Calculated properties

rhombohedral Pd4InAl3 [R3] / r2SCAN / PDOS(EF) of palladium 4d orbitals per eV per atom of Pd: 0.15 / PDOS(EF) of indium 5s orbitals per eV per atom of In: 0.062 / PDOS(EF) of indium 5p orbitals per eV per atom of In: 0.27 / PDOS(EF) of aluminum 3p orbitals per eV per atom of Al: 0.28
Y3MgCo2 [P4/mmm] / r2SCAN / PDOS(EF) of yttrium 4d orbitals per eV per atom of Y: 0.45 / PDOS(EF) of cobalt 3d orbitals per eV per atom of Co: 0.18
monoclinic Y3Cu2In4 [C2/m] / r2SCAN / PDOS(EF) of yttrium 4d orbitals per eV per atom of Y: 0.92 / PDOS(EF) of copper 3d orbitals per eV per atom of Cu: 0.11 / PDOS(EF) of indium 5s orbitals per eV per atom of In: 0.021 / PDOS(EF) of indium 5p orbitals per eV per atom of In: 0.26
orthorhombic V3Ru3Rh2 [Pmmm] / r2SCAN / PDOS(EF) of vanadium 3d orbitals per eV per atom of V: 1.07 / PDOS(EF) of ruthenium 4d orbitals per eV per atom of Ru: 0.77 / PDOS(EF) of rhodium 4d orbitals per eV per atom of Rh: 0.56
rhombohedral La2IrZn16 [R3m] / r2SCAN / PDOS(EF) of lanthanum 5d orbitals per eV per atom of La: 1.08 / PDOS(EF) of lanthanum 4f orbitals per eV per atom of La: 0.13 / PDOS(EF) of iridium 5d orbitals per eV per atom of Ir: 0.56 / PDOS(EF) of zinc 3d orbitals per eV per atom of Zn: 0.010
monoclinic Cr(SO4)2Cl [C2/m] / r2SCAN+U+rVV10 / PDOS(EF) of chromium 3d orbitals per eV per atom of Cr: 0.80 / PDOS(EF) of sulfur 3p orbitals per eV per atom of S: 0.008 / PDOS(EF) of chlorine 3p orbitals per eV per atom of Cl: 1.67 / PDOS(EF) of oxygen 2p orbitals per eV per atom of O: 0.22
monoclinic Mg2AgAuAs2 [Pm] / r2SCAN / PDOS(EF) of silver 4d orbitals per eV per atom of Ag: 0.014 / PDOS(EF) of gold 5d orbitals per eV per atom of Au: 0.017 / PDOS(EF) of arsenic 4s orbitals per eV per atom of As: 0.009 / PDOS(EF) of arsenic 4p orbitals per eV per atom of As: 0.080
orthorhombic Hf2Mn5B4 [Fmmm] / r2SCAN / PDOS(EF) of hafnium 5d orbitals per eV per atom of Hf: 0.60 / PDOS(EF) of manganese 3d orbitals per eV per atom of Mn: 0.58 / PDOS(EF) of boron 2p orbitals per eV per atom of B: 0.12
C15 HfNi2 / r2SCAN / PDOS(EF) of hafnium 5d orbitals per eV per atom of Hf: 0.56 / PDOS(EF) of nickel 3d orbitals per eV per atom of Ni: 0.42
Pd2SbTe2 [P63/mmc] / r2SCAN+rVV10 / PDOS(EF) of palladium 4d orbitals per eV per atom of Pd: 0.26 / PDOS(EF) of antimony 5s orbitals per eV per atom of Sb: 0.056 / PDOS(EF) of antimony 5p orbitals per eV per atom of Sb: 0.29 / PDOS(EF) of tellurium 5s orbitals per eV per atom of Te: 0.026 / PDOS(EF) of tellurium 5p orbitals per eV per atom of Te: 0.55
orthorhombic Zr4CoCu3 [Pmm2] / r2SCAN / PDOS(EF) of zirconium 4d orbitals per eV per atom of Zr: 0.85 / PDOS(EF) of cobalt 3d orbitals per eV per atom of Co: 0.33 / PDOS(EF) of copper 3d orbitals per eV per atom of Cu: 0.10
monoclinic Ni3RuB2 [C2/m] / r2SCAN / PDOS(EF) of nickel 3d orbitals per eV per atom of Ni: 0.72 / PDOS(EF) of ruthenium 4d orbitals per eV per atom of Ru: 1.32 / PDOS(EF) of boron 2p orbitals per eV per atom of B: 0.18
tetragonal In4AsS3 [I4/mmm] / r2SCAN / PDOS(EF) of indium 5s orbitals per eV per atom of In: 0.30 / PDOS(EF) of indium 5p orbitals per eV per atom of In: 0.12 / PDOS(EF) of arsenic 4s orbitals per eV per atom of As: 0.025 / PDOS(EF) of arsenic 4p orbitals per eV per atom of As: 0.19 / PDOS(EF) of sulfur 3p orbitals per eV per atom of S: 0.24
monoclinic Sc3Mg3In2 [Pm] / r2SCAN / PDOS(EF) of scandium 3d orbitals per eV per atom of Sc: 1.13 / PDOS(EF) of indium 5s orbitals per eV per atom of In: 0.014 / PDOS(EF) of indium 5p orbitals per eV per atom of In: 0.27
tetragonal Li6Eu2P5 [I4/mmm] / r2SCAN / PDOS(EF) of europium 5d orbitals per eV per atom of Eu: 0.12 / PDOS(EF) of europium 4f orbitals per eV per atom of Eu: 0.98 / PDOS(EF) of phosphorus 3p orbitals per eV per atom of P: 0.25
tetragonal VW2Mo [P4/mmm] / r2SCAN / PDOS(EF) of vanadium 3d orbitals per eV per atom of V: 0.39 / PDOS(EF) of tungsten 5d orbitals per eV per atom of W: 0.23 / PDOS(EF) of molybdenum 4d orbitals per eV per atom of Mo: 0.24
tetragonal Y2Ir4ZnSi3 [P-4m2] / r2SCAN / PDOS(EF) of yttrium 4d orbitals per eV per atom of Y: 0.95 / PDOS(EF) of iridium 5d orbitals per eV per atom of Ir: 0.48 / PDOS(EF) of zinc 3d orbitals per eV per atom of Zn: 0.026 / PDOS(EF) of silicon 3p orbitals per eV per atom of Si: 0.53
monoclinic ZrTi2Ni3PdAs4 [Pm] / r2SCAN / PDOS(EF) of zirconium 4d orbitals per eV per atom of Zr: 0.20 / PDOS(EF) of titanium 3d orbitals per eV per atom of Ti: 0.37 / PDOS(EF) of nickel 3d orbitals per eV per atom of Ni: 0.16 / PDOS(EF) of palladium 4d orbitals per eV per atom of Pd: 0.064 / PDOS(EF) of arsenic 4s orbitals per eV per atom of As: 0.005 / PDOS(EF) of arsenic 4p orbitals per eV per atom of As: 0.061
Sc5Sb [P-62m] / r2SCAN / PDOS(EF) of scandium 3d orbitals per eV per atom of Sc: 0.77 / PDOS(EF) of antimony 5s orbitals per eV per atom of Sb: 0.013 / PDOS(EF) of antimony 5p orbitals per eV per atom of Sb: 0.14
tetragonal ScHfZnIn [P4mm] / r2SCAN / PDOS(EF) of scandium 3d orbitals per eV per atom of Sc: 0.73 / PDOS(EF) of hafnium 5d orbitals per eV per atom of Hf: 0.77 / PDOS(EF) of zinc 3d orbitals per eV per atom of Zn: 0.009 / PDOS(EF) of indium 5s orbitals per eV per atom of In: 0.008 / PDOS(EF) of indium 5p orbitals per eV per atom of In: 0.10
hexagonal Sr3PtGa3Ge2 [P-62m] / r2SCAN / PDOS(EF) of strontium 4d orbitals per eV per atom of Sr: 0.26 / PDOS(EF) of platinum 5d orbitals per eV per atom of Pt: 0.16 / PDOS(EF) of gallium 4s orbitals per eV per atom of Ga: 0.052 / PDOS(EF) of gallium 4p orbitals per eV per atom of Ga: 0.36 / PDOS(EF) of germanium 4s orbitals per eV per atom of Ge: 0.007 / PDOS(EF) of germanium 4p orbitals per eV per atom of Ge: 0.41
trigonal AgAl5 [P-3m1] / r2SCAN / PDOS(EF) of silver 4d orbitals per eV per atom of Ag: 0.054 / PDOS(EF) of aluminum 3p orbitals per eV per atom of Al: 0.27
Ni3Cu [Imm2] / r2SCAN / PDOS(EF) of nickel 3d orbitals per eV per atom of Ni: 0.90 / PDOS(EF) of copper 3d orbitals per eV per atom of Cu: 0.16
Rh3IrSn4 [Pm] / r2SCAN / PDOS(EF) of rhodium 4d orbitals per eV per atom of Rh: 0.39 / PDOS(EF) of iridium 5d orbitals per eV per atom of Ir: 0.39 / PDOS(EF) of tin 5s orbitals per eV per atom of Sn: 0.056 / PDOS(EF) of tin 5p orbitals per eV per atom of Sn: 0.28